compound  space group  system  functional  remark  result
non-crystalline In–Ga–Zn oxide with [In]:[Ga]:[Zn] = 2:1:2  -  Zn atom (bonded to 5 O; to 4 O without the defect; 2.71 Å from the defect) at an O vacancy holding one H (charge -1; as H on metal; the missing O was bonded to 2 In and 2 Zn; nearest metals In at 2.0 Å, Zn at 2.0 Å, In at 2.1 Å, Zn at 2.3 Å and Ga at 3.4 Å)  HSE06 on r2SCAN geometries  such values missed their lab check; a learned potential made the glass; it may ionize in a larger cell; metals trap two of the electrons, and in HSE06 such forms are almost never as stable as charge +1  ⁶⁷Zn quadrupole coupling constant (C_Q) 11.5 MHz
a-Si₃N₄ surface at coverages of 4.3 nm⁻² for NH₂ and 4.3 nm⁻² for NH  -  etch step (*N)3SiF + HCl(g) → (*N)2SiClF + *NH (HCl breaking the Si-N back bond), Si center, neighbors before reaction F (1.61 Å), N (1.74 Å), N (1.74 Å) and N (1.75 Å), scission of the 1.74 Å bond, 1.16 nm² cell  transition-state theory on rev-vdW-DF2//r2SCAN+rVV10  r2SCAN+rVV10 missed its lab check on barriers; a higher saddle may lie on the way; its edge-sharing tetrahedra may be unusually reactive; one patch of a glass that a learned potential made; one site of one small amorphous model; the saddle covers only a later part of the step; the surface is metastable, as it has a lower form  decadic logarithm of the barrier-crossing frequency per vacant site in s⁻¹ from the gas at 1 Torr and 250 °C -10.3; decadic logarithm of the barrier-crossing frequency per vacant site in s⁻¹ from the gas at 1 Torr and 600 °C -5.3
the gas-phase dissociative electron attachment e⁻ + TeMe(NHtBu) → Te(NHtBu) + CH3⁻  -  -  B2GP-PLYP-D3(BJ)//ωB97X-D3(BJ)  not checked against measurements  thermodynamic threshold energy at 0 K 2.11 eV
zinc blende GaN with Ca on 18.8% of the cation sites and compensating vacancies on 6.25% of the N sites  -  stress-free, one quasi-random Ga39Ca9N45 cell  r2SCAN+rVV10  -  unit-cell volume per cation site 24.58 Å^3
NiCl₂ adsorbed on (111)-oriented, Ni/Si-terminated NiSi after predeposition of 7.8 Ni atoms per nm²  -  periodic surface cell of 1.16 square nanometres  rev-vdW-DF2  it may split as it lands  shortest adsorbate-to-substrate Ni–Si bond distance 2.30 Å; shortest Ni-Ni bond length at the adsorbate/surface interface 2.55 Å; shortest adsorbate-to-substrate Cl–Ni bond distance 2.26 Å; max. Ni-Cl bond length (adsorbate) 2.36 Å
diamond cubic Si  Fd-3m  Te on Si's site next to interstitial O, charge +1, spin 1/2, about Cs symmetry, nucleus: Si with 4 Si at 2.35 to 2.36 Å, 3.63 Å from the atom with the most spin, mean of 2 alike  HSE06  probably depends on the cell's size; rough, as it's sensitive to the k-mesh; the isotropic part lacks core polarization  weakest principal silicon-29 hyperfine coupling -14.5 MHz; ²⁹Si hyperfine parameter A_2 (principal values ordered by magnitude) -15.5 MHz; silicon-29 hyperfine interaction along the principal axis of strongest coupling -16.8 MHz
amorphous In-Ga-Zn oxide (In:Ga:Zn = 2:1:1)  -  O atom (neighbours Ga at 1.88 Å (which has 4 O), Zn at 1.98 Å (4 O), Zn at 2.15 Å (5 O), In at 2.23 Å (6 O)), defect-free, quenched sample 8, 1 eV broadening, energy scale calibrated to ZnO's measured peak  LAK with a full core hole on r2SCAN geometries  such values missed their lab check; a learned potential made the glass  O K-edge XANES onset energy at σ = 0.25 Mb 532.20 eV; centre of gravity of the oxygen K-edge X-ray absorption spectrum over 528–548 eV 538.69 eV; energy of the 1st of 3 peaks in the oxygen K-edge X-ray absorption spectrum 534.4 eV; O K-edge absorption peak energy (2nd of 3 peaks) 538.7 eV; E_peak (O K-edge absorption, peak 3 of 3) 541.7 eV
Ni(CH3CH(CH2)CH3)Cl adsorbed on Al-terminated Ni2Al3(10-11)  -  -  r2SCAN+rVV10//rev-vdW-DF2  the same calculation in rev-vdW-DF2 missed its lab check  formation energy ΔE_f with respect to solid nickel and gaseous CH₄, HCl and H₂ -0.20 eV
non-crystalline In–Ga–Zn oxide with [In]:[Ga]:[Zn] = 1:2:1  -  Zn atom (with a share of the trapped electrons; neighbours O at 2.06 and 2.06 Å; nearest metal Ga at 2.95 Å; 4.62 Å from the defect) at an O vacancy holding one H (charge -1; as H on metal; the missing O was bonded to 2 In, 1 Ga and 1 Zn; nearest metals Zn at 1.9 Å, In at 2.3 Å, In at 2.3 Å, Ga at 2.5 Å and In at 3.4 Å)  r2SCAN ΔSCF  not checked against measurements; a learned potential made the glass; it may ionize in a larger cell; metals trap two of the electrons, and in HSE06 such forms are almost never as stable as charge +1; without the cell's charged background, about 0.2 eV higher per unit of positive charge  ΔBE(Zn 2p) relative to the Zn mean in the defect-free film -0.17 eV
thermal ALD of ZrAl3 on Al-terminated D023-ZrAl3(110) from ZrF4, then Al(CH3)3  -  doses: 10 Pa for 2 s then 100 Pa for 10 s, with 5 s purges  a mean-field microkinetic model on RPBE//rev-vdW-DF2 (worse than guessing on published processes)  this model missed its lab check; saturation is unsure, as dense layers rebuild the surface; no growth of ZrAl3, with solid C favoured; that may be false, as this functional puts deposition too far uphill  net growth per cycle (GPC) of Al at 200 °C 0.00 atoms/nm²; net growth per cycle (GPC) of Zr at 200 °C 0.00 atoms/nm²
fluorinated monoclinic HfO2(-111), with 18.3 F per nm²  -  etch step *HfF4 + *O + HF(g) + HF(g) → *HfF4-F + *O-H + HF(g) (HF splitting its H-F bond over HfF4 and O, with a second HF as the proton's relay), at a site where one Hf atom starts bonded to O at 1.96, O at 1.98, O at 2.22, F at 2.01, F at 2.05, F at 2.14, F at 2.34 Å, 1.31 nm² cell  RPBE//r2SCAN+rVV10  not checked against measurements; the surface is metastable, as it has a lower form  coadsorption energy of the two molecules before reaction (negative = bound) -0.19 eV; reaction energy ΔE = E(separated products) − E(separated reactants) 1.42 eV
a-InGaO (In:Ga = 1:5)  -  O atom (neighbours Ga at 1.83 Å (which has 4 O), Ga at 1.86 Å (4 O), In at 2.27 Å (5 O); 3.31 Å from the defect) at an O vacancy (charge 0; the missing O was bonded to 3 Ga; nearest metals Ga at 1.7 Å, Ga at 2.2 Å, Ga at 2.2 Å, Ga at 3.4 Å and Ga at 3.5 Å)  LAK on r2SCAN geometries  such values missed their lab check; a learned potential made the glass; includes a lasting rearrangement of the glass  C_Q (e²qQ/h) of ¹⁷O 5.16 MHz; EFG tensor asymmetry 0.17
non-crystalline In–Ga–Zn oxide with [In]:[Ga]:[Zn] = 3:2:1  -  O atom (bonded to 3 In and 1 Ga; 2.96 Å from the defect) at an O vacancy holding one H (charge -1; as H on metal; the missing O was bonded to 1 In, 1 Ga and 1 Zn; nearest metals In at 1.7 Å, Ga at 1.8 Å, Ga at 2.7 Å, Ga at 3.1 Å and In at 3.7 Å)  r2SCAN  such values missed their lab check; a learned potential made the glass; metals trap two of the electrons, and in HSE06 such forms are almost never as stable as charge +1; includes a lasting rearrangement of the glass  C_Q (e²qQ/h) of ¹⁷O -2.35 MHz; EFG tensor asymmetry 0.62
the gas-phase protolysis IrClF5 + HCl → IrCl2F4 + HF  -  -  transition-state theory with Eckart tunneling on ωB97M-V//ωB97X-D3(BJ)  this method missed its lab check on rates; one step's saddle wasn't found in DFT; strong spin-orbit coupling is left out  decadic logarithm of the reaction rate constant in cm³ per molecule per second at 100 °C in the high-pressure limit -19.6; decadic logarithm of the reaction rate constant in cm³ per molecule per second at 200 °C in the high-pressure limit -18.0; decadic logarithm of the reaction rate constant in cm³ per molecule per second at 300 °C in the high-pressure limit -16.9; decadic logarithm of the reaction rate constant in cm³ per molecule per second at 400 °C in the high-pressure limit -16.1
fluorinated monoclinic ZrO2(-111), with 18.0 F per nm²  -  reaction Zr(acac)* + F* + Sn(acac)2(g) → Zr(acac)2* + SnF(acac)(g) at a top Zr atom (originally bonded to 6 F; already out on the surface, 6.4 Å from its lattice site), in a rebuilt form of the surface, 1.33 nm² cell  ωB97M-V//r2SCAN+rVV10  not checked against measurements; includes a rearrangement of the surface; the last uptake includes an O atom's return to its site; the surface has many rebuilt forms, and lower ones may exist; the surface is metastable, as it has a lower form  reaction energy of ligand uptake -0.99 eV
uncharged 180° domain wall in an SnS-type monolayer of Sn2STe (Sn and S above, Sn and Te below)  -  started on a row with a lower metal, two walls per 6 cells  PBEsol  not checked against measurements; the wall may be at a saddle, and functionals differ widely  domain wall energy (negative if stripe domains are favored) 25.97 meV/Å; peak polar displacement between the walls normalised to that of the uniformly polarised layer 0.95